Calculated properties

Within HSE06 on r2SCAN+rVV10 geometries, zinc blende ZnO with uncompensated vacancies on 6.25% of the O sites (supercell of Zn48O45, σ_ij = 0 for all components) (remark: not checked against measurements) is found to have a total energy difference with respect to the wurtzite phase of 20.9 meV per formula unit.
Within optB88-vdW//r2SCAN+rVV10, the reaction O-H* + HfCl4 → O-HfCl3* + HCl at a full inhibitor layer of aniline (bound by aniline + OH* → C6H6N* + H2O; 2.3 per nm²), less one molecule per cell, on hydroxylated monoclinic ZrO2(-111), with 4.5 bridging OH per nm² (1.33 nm² cell) (remark: not checked against measurements; the separated products may be too high) is found to have an overall reaction energy, separated reactants to separated products of -1.66 eV.